methanol adsorbed on clean ZrN(100), molecular adsorption, coverage 0.73 nm⁻² | vdW-DF2 (remark: the program warned about an electronic state) | shortest O_ads–Zr_surf bond distance 2.43 Å